Q: What does SevenNet-l3i5 (machine-learned potential) give for a neutral W-on-Si antisite (next to 2 Nb, 5 Si and 3 W) in WNbSi$_{4}$ [C2/m] (36-atom simulation cell, with respect to the elemental phases)?
A: The E$_{f}$ is 2.1 eV.

Q: What does DFT-LDA give for a neutral Zr-on-Ti antisite in Pb$_{3}$ZrTi$_{2}$O$_{9}$ [Cmm2] (30-atom simulation cell, with respect to the elemental phases) (remark: doubtful: it includes the strain energy of another functional's geometry)?
A: The E$_{f}$ is -0.9 eV.

Task: estimate the RPBE result for the neutral B self-interstitial in Rh$_{5}$PtB$_{6}$ [R32] (24-atom simulation cell, with respect to the elemental phases) (remark: doubtful: it includes the strain energy of another functional's geometry).
Answer: E$_{f}$ 3.5 eV

Q: What does DFT-LDA give for a neutral vacancy on the Sn sublattice (next to 3 S and 3 Se) in ordered SnS$_{1.25}$Se$_{0.75}$ [R3m] (24-atom simulation cell, with respect to the elemental phases) (remark: doubtful)?
A: The E$_{f}$ is 5.0 eV.

Task: estimate the r2SCAN meta-GGA result for a neutral W-on-Mo antisite (site 1 of 2) in ordered W$_{0.2}$Mo$_{0.8}$C [Amm2] (30-atom simulation cell, with respect to the elemental phases) (remark: doubtful: it includes the strain energy of another functional's geometry).
Answer: E$_{f}$ 0.0 eV

Task: estimate the MACE-MPA-0 (machine-learned potential) result for a neutral vacancy on the Cl sublattice in demicheleite-(Cl) (bismuth sulfochloride) (24-atom simulation cell, with respect to the elemental phases) (remark: doubtful: it includes the strain energy of another functional's geometry).
Answer: E$_{f}$ 2.0 eV

Task: estimate the GGA-PBEsol result for a neutral vacancy on the O sublattice (next to 4 Zn) in ordered Mg$_{0.5}$Zn$_{0.5}$O [P3m1] (32-atom simulation cell, with respect to the elemental phases).
Answer: E$_{f}$ 3.9 eV

Q: What does PBE+D3(BJ) give for a neutral vacancy on the Zn sublattice (site 1 of 3) in Zn$_{3}$SeTe$_{2}$ [Cmc2$_{1}$] (24-atom simulation cell, with respect to the elemental phases) (remark: doubtful: it includes the strain energy of another functional's geometry)?
A: The E$_{f}$ is 2.3 eV.

Task: estimate the GGA-PBE result for a neutral Si-on-C antisite (site 5 of 5) in 15R-silicon carbide [R3m] (40-atom supercell, Si-rich conditions).
Answer: E$_{f}$ 4.2 eV

Task: estimate the PBE+rVV10L result for a neutral vacancy on the W sublattice (next to 6 Te) in WSTe [P-6m2] (36-atom simulation cell, with respect to the elemental phases) (remark: doubtful: it includes the strain energy of another functional's geometry).
Answer: E$_{f}$ 2.1 eV

Task: estimate the MACE-MPA-0 (machine-learned potential) result for a neutral interstitial H atom in CsCl-type CaTl [Pm-3m] (32-atom supercell, Tl-rich conditions).
Answer: E$_{f}$ 0.3 eV

Q: What does GGA-PBEsol give for a neutral vacancy on the O sublattice in Nb$_{2}$OC [Imm2] (36-atom simulation cell, with respect to the elemental phases)?
A: The E$_{f}$ is 5.5 eV.

Q: What does GGA-PBE give for a neutral Ge vacancy (site 2 of 4) in Sn3SiGe4 [P3m1] (32-atom cell, from the pure elements)?
A: The E$_{f}$ is 1.4 eV.

Task: estimate the GGA-PBE result for a neutral vacancy on the O sublattice (site 5 of 6) in ordered Ga$_{0.5}$Al$_{1.5}$O$_{3}$ [Cm] (30-atom simulation cell, with respect to the elemental phases).
Answer: E$_{f}$ 5.1 eV

Task: estimate the PET-OMat-S (machine-learned potential) result for a neutral interstitial Cu atom in ordered Ga$_{0.2}$Al$_{0.8}$P [Cm] (30-atom simulation cell, with respect to the elemental phases).
Answer: E$_{f}$ 1.2 eV

Task: estimate the PET-OMat-S+D3(BJ) (machine-learned potential) result for a neutral Te-on-Cu antisite in RbLiCu$_{2}$Te$_{2}$ [P-3m1] (24-atom simulation cell, with respect to the elemental phases).
Answer: E$_{f}$ 1.5 eV

Task: estimate the GGA-PBEsol result for a neutral P vacancy (site 3 of 3) in Ga3AlP3As [R3m] (32-atom cell, from the pure elements).
Answer: E$_{f}$ 3.2 eV

Task: estimate the r2SCAN+rVV10 result for a neutral Ge-on-Hf antisite in HfGeO4 [I41/a] (24-atom cell, from the pure elements) (remark: doubtful: it includes the strain energy of another functional's geometry).
Answer: E$_{f}$ 8.9 eV

Q: What does GGA-PBE give for the neutral Ti self-interstitial in TiMoC [P3m1] (27-atom simulation cell, with respect to the elemental phases) (remark: doubtful: it includes the strain energy of another functional's geometry)?
A: The E$_{f}$ is 6.2 eV.

Task: estimate the AM05 result for a neutral nitrogen vacancy defect (site 3 of 4) in Al<sub>2</sub>GaInN<sub>4</sub> [Pm] (relative to the pure elements, supercell of 32 atoms) (remark: doubtful: it includes the strain energy of another functional's geometry).
Answer: E$_{f}$ 4.2 eV

Q: What does PET-OMat-S (machine-learned potential) give for a neutral Ga-on-Sb antisite (site 1 of 2) in Ga3AsSb2 [P3m1] (24-atom cell, from the pure elements)?
A: The E$_{f}$ is 1.0 eV.

Task: estimate the TPSS result for a neutral vacancy on the Ge sublattice (site 1 of 2) in Ge$_{2}$PbC$_{3}$ [P3m1] (24-atom simulation cell, with respect to the elemental phases) (remark: doubtful: it includes the strain energy of another functional's geometry).
Answer: E$_{f}$ 0.0 eV

Q: What does GGA-PBEsol give for a neutral vacancy on the O sublattice in Sc$_{4}$O$_{3}$S$_{3}$ [R32] (30-atom simulation cell, with respect to the elemental phases)?
A: The E$_{f}$ is 6.2 eV.

Q: What does SevenNet-0 (machine-learned potential) give for a neutral Pt-on-Ge antisite in ordered Pt$_{2}$Ge$_{0.5}$Si$_{0.5}$ [C2/m] (24-atom simulation cell, with respect to the elemental phases) (remark: doubtful)?
A: The E$_{f}$ is 2.0 eV.

Q: What does MS2 give for a neutral Ga-on-As antisite (site 2 of 2) in ordered GaP$_{0.5}$As$_{0.5}$ [R3m] (32-atom simulation cell, with respect to the elemental phases) (remark: doubtful: it includes the strain energy of another functional's geometry)?
A: The E$_{f}$ is 1.9 eV.

Q: What does GGA-PBE give for a neutral vacancy on the Al sublattice (site 3 of 6) in InAl$_{6}$P$_{7}$ [Cm] (42-atom simulation cell, with respect to the elemental phases) (remark: doubtful: it includes the strain energy of another functional's geometry)?
A: The E$_{f}$ is 5.0 eV.

Task: estimate the DFT-LDA result for a neutral vacancy on the O sublattice (site 3 of 3) in ordered Ge$_{0.25}$Si$_{0.75}$O$_{2}$ [Cmmm] (24-atom simulation cell, with respect to the elemental phases) (remark: doubtful: it includes the strain energy of another functional's geometry).
Answer: E$_{f}$ 7.1 eV

Task: estimate the PW91 result for a neutral vacancy on the As sublattice (next to 4 Ga) in InGa$_{3}$As$_{2}$Sb$_{2}$ [P3m1] (+1.6% biaxial (0001) strain, 32-atom supercell, elemental reference states) (remark: doubtful: it includes the strain energy of another functional's geometry).
Answer: E$_{f}$ 2.4 eV

Task: estimate the PBE+D3(BJ) result for a neutral Se-on-S antisite in ordered WS$_{0.5}$Se$_{1.5}$ [P-1] (24-atom simulation cell, with respect to the elemental phases).
Answer: E$_{f}$ 0.6 eV

Task: estimate the GGA-PBEsol result for a neutral vacancy on the Ni sublattice in nickel diselenide (NiSe$_{2}$) [Pa-3] (24-atom supercell, Ni-rich conditions).
Answer: E$_{f}$ 1.1 eV

Task: estimate the PET-MAD-S 1.6 (machine-learned potential) result for a neutral Mo-on-Se antisite in TaMoS3Se [P3m1] (24-atom cell, from the pure elements) (remark: doubtful: it includes the strain energy of another functional's geometry).
Answer: E$_{f}$ 3.9 eV

Task: estimate the PET-MAD-S 1.6 (machine-learned potential) result for a neutral vacancy on the B sublattice (site 5 of 6) in NbWB$_{4}$ [P-6m2] (48-atom simulation cell, with respect to the elemental phases).
Answer: E$_{f}$ 0.0 eV